Computed values

| compound | space group | system | method | remark | result |
|---|---|---|---|---|---|
| hexagonal AlN(10-10) grown on β-TeO3(10-11) | - | - | r2SCAN+rVV10 with HSE06 band edges | - | barrier height for holes going from AlN to TeO3 1.82 eV; barrier height for electrons going from TeO3 to AlN 4.32 eV |
| orthorhombic Y4C5(010) on cubic BeSe(111)A, lattice match 2 | - | - | r2SCAN+rVV10 | this method failed a lab check: work of separation | ideal work of separation 2.13 J m⁻² |
| cubic NaCl(100) on orthorhombic KNbO3(100) | - | - | r2SCAN+rVV10 | - | ideal work of separation 0.301 J m⁻²; shortest interfacial contact distance 2.44 Å; dipole potential step across the interface 1.28 eV |
| WTeS/WTe2 vdW heterojunction | - | - | HSE06 with r2SCAN's spin-orbit shift | - | calculated energy gap of WTe2 1.14 eV; calculated energy gap of WTeS 1.65 eV |
| In0.875Ga0.125As/In0.3125Al0.1875Ga0.5Sb on In0.875Al0.125As(110) | - | - | HSE06 with spin–orbit coupling | - | barrier height for electrons going from In0.875Ga0.125As to In0.3125Al0.1875Ga0.5Sb 0.945 eV; barrier height for holes going from In0.875Ga0.125As to In0.3125Al0.1875Ga0.5Sb -0.742 eV; calculated energy gap of In0.875Ga0.125As 0.337 eV; calculated energy gap of In0.3125Al0.1875Ga0.5Sb 0.539 eV |
| In0.625Al0.0625Ga0.3125As/In0.5625Al0.4375P heterojunction grown on InP(001) | - | - | HSE06 with spin–orbit coupling | - | barrier height for holes going from In0.625Al0.0625Ga0.3125As to In0.5625Al0.4375P 0.522 eV; calculated energy gap of In0.625Al0.0625Ga0.3125As 0.630 eV |
| Zn2Mn3Cr4GeSe3S5 | P31m | (10-12) surface | r2SCAN | - | surface energy 0.59 J m⁻² |
| hexagonal Co(0001) on bcc V(111) | - | - | r2SCAN+rVV10 | - | shortest interfacial contact distance 2.35 Å; contact potential Vc 1.27 eV |
| trigonal Li2ZrF6(10-10) grown on orthorhombic P2O5(100) | - | - | r2SCAN+rVV10 with HSE06 band edges | - | barrier height for holes going from Li2ZrF6 to P2O5 0.722 eV; barrier height for electrons going from P2O5 to Li2ZrF6 2.10 eV |
| ZnTe/MgSe heterojunction grown on ZnTe(001) | - | - | HSE06 with spin–orbit coupling | - | barrier height for electrons going from ZnTe to MgSe -0.248 eV; barrier height for holes going from ZnTe to MgSe 1.65 eV; calculated energy gap of ZnTe 1.99 eV; calculated energy gap of MgSe 3.39 eV |
| body-centered tetragonal In(101) on tetragonal CuAlS2(101) | - | - | r2SCAN+rVV10 | this method failed a lab check: work of separation | ideal work of separation 0.640 J m⁻² |
| cubic LaPt2(100) on cubic BaO(100) | - | - | r2SCAN+rVV10 | this method failed a lab check: work of separation | ideal work of separation 1.41 J m⁻² |
| Fm-3m Co2FeAl(100) on R-3m CuAlO2(01-12) | - | - | r2SCAN+rVV10 with HSE06 band edges | this method failed a lab check: a barrier's change between two metals on one substrate | electron barrier height 1.42 eV; hole barrier height 2.08 eV |
| cubic ZnSe(100) grown on hexagonal WSe2(0001), lattice match 2 | - | - | r2SCAN+rVV10 with HSE06 band edges | - | barrier height for holes going from ZnSe to WSe2 -0.215 eV; barrier height for electrons going from WSe2 to ZnSe 0.711 eV |
| rhombohedral ScYO3 | #161 | - | r2SCAN | - | volume 12.8 Å³/atom |
| fluorite-type NiSi2(111) on tetragonal SnO2(100) | - | - | r2SCAN+rVV10 with HSE06 band edges | this method failed a lab check: a barrier's change between two metals on one substrate | electron barrier height -0.142 eV; hole barrier height 2.99 eV |
| Pnma La2TiO5(100) on I-42d CuGaSe2(110), fit 2 | - | - | r2SCAN+rVV10 | - | ideal work of separation 1.35 J m⁻²; shortest interfacial contact distance 1.83 Å; dipole potential step across the interface -1.61 eV |
| cubic PbS(110) on orthorhombic RbO(001) | - | - | r2SCAN+rVV10 | - | ideal work of separation 0.453 J m⁻²; shortest interfacial contact distance 3.42 Å; dipole potential step across the interface 2.41 eV |
| hexagonal NbAu2(10-11) on antifluorite K2Te(110) | - | - | r2SCAN+rVV10 with HSE06 band edges | this method failed a lab check: a barrier's change between two metals on one substrate | electron barrier height 0.747 eV; hole barrier height 2.03 eV |
| Cu(001)–Ca-terminated orthorhombic perovskite-structured CaSnO3(010) interface | - | - | r2SCAN+rVV10 | this method failed a lab check: a work of adhesion's change between two substrates | ideal work of separation 1.04 J m⁻²; work of adhesion (capped at twice the metal surface energy) 1.04 J m⁻²; Young's contact angle 119 deg |
| hexagonal NiZr3Y3Sb2 | #189 | partner: Mg(0001) | r2SCAN | - | work of adhesion at the interface with Mg(0001) calculated with the r2SCAN functional 1.05 J m⁻²; wetting ratio Wad/2γ with Mg(0001) (r²SCAN) 0.86; γ_int with Mg(0001) (r2SCAN) 0.69 J m⁻² |
| orthorhombic GaTi3C | #63 | - | r2SCAN | - | bulk modulus B 157 GPa |
| tetragonal Cu2HgGeS4(001) grown on tetragonal Cu2CdGeSe4(001) | - | - | r2SCAN+rVV10 with HSE06 band edges | - | barrier height for holes going from Cu2HgGeS4 to Cu2CdGeSe4 -0.241 eV; barrier height for electrons going from Cu2CdGeSe4 to Cu2HgGeS4 0.0143 eV |
| monoclinic TaAs2(100) on orthorhombic Y3GaO6(110) | - | - | r2SCAN+rVV10 | - | shortest interfacial contact distance 1.93 Å; dipole potential step across the interface 1.61 eV |